Calculated properties

Calculations on a Zn atom (bonded to 5 O; 2.70 Å from the defect) at interstitial H (charge +1; as a hydroxyl; nearest metals Zn at 2.5 Å, Zn at 2.5 Å, Zn at 2.6 Å, Zn at 2.6 Å and Zn at 2.6 Å) in amorphous indium zinc oxide with an atomic In:Zn ratio of 1:3 with HSE06 on r²SCAN geometries (remark: such values missed their lab check; a learned potential made the glass; includes a lasting rearrangement of the glass) yield a ⁶⁷Zn NMR quadrupolar coupling parameter C_Q of -16.9 MHz.

With HSE, we obtain for interstitial Fe in α-quartz SiO2 [P3221] (charge +2, spin 2, about C1 symmetry, nucleus: O with 2 Si at 1.64 to 1.68 Å and 1 Fe at 2.31 Å, 2.31 Å from the atom with the most spin) (remark: the sign means little, as η is near 1) an e²qQ/h for ¹⁷O of 4.77 MHz and a η_EFG of 0.98.

Calculations on the reaction Si-O + HCl → Si-Cl + H-O of one molecule with one Si-O bond in low-k organosilicate glass (SiCOH) with a 1:1 CH3:Si ratio (Si22C22O33H66 supercell) (at one 1.64 Å bond picked for a low transition state, with the attacked Si bonded to O at 1.62, O at 1.64, O at 1.65 and C at 1.84 Å, and the leaving O to 2 Si at an angle of 127° to the bond) with r²SCAN+rVV10 (remark: this method missed its lab check on reaction energies; the glass is a bond-switching model) yield a ΔEr with respect to the isolated gas molecule and the empty glass host (exothermic if < 0) of -0.01 eV.

With PBEsol on rescaled r²SCAN geometries, we obtain for an unsupported nanowire of diameter 0.45 nm with its axis along [10-10], made of NbSi2 [No. 180] (9 atoms per repeat, as Nb3Si6) (remark: not checked against measurements; partly reconstructed from the ideal cut) an energy ΔE above the bulk crystalline phase (T = 0 K) of 1.870 eV/atom and a (E − E_bulk)/A at 0 K (A the nominal surface area) of 2.32 J m⁻².

Calculations on the gas-phase dissociative ionization e⁻ + ZnMe2(PH3) → ZnMe2 + PH3⁺ + 2 e⁻ with B2GP-PLYP-D3(BJ)//ωB97X-D3(BJ) (remark: not checked against measurements) yield a thermochemical threshold Eth(0 K) of 9.75 eV.

With PBEsol on rescaled r²SCAN geometries, we obtain for the point defect V_Re⁰ in Re [No. 194] (remark: not checked against measurements) a formation energy E_f of 3.47 eV.

With optB88-vdW//rev-vdW-DF2, we obtain for the CH2CHCH* → C2H2* + CH2* step on the Si-terminated IrSi(011) surface, indexed with b < a < c (remark: not checked against measurements) a ΔE_rxn (species adsorbed separately) of 0.73 eV.

Calculations on the fifth transition state in the aqueous cleavage of the Si-O bond of Si(NH2)3-OSiH3 (a cluster model of silicon oxynitride) by HF with H3O⁺ (3 further explicit waters, etchant at 1 mol/L, its parts already together, associative path; at this point: H transfer) with ωB97M-V/SMD//B3LYP-D4 yield a Si(central)–O(leaving) Wiberg index of 0.46, an IAO-derived charge of the silicon center of 1.80 e and an IAO partial charge of the leaving oxygen atom of -0.91 e.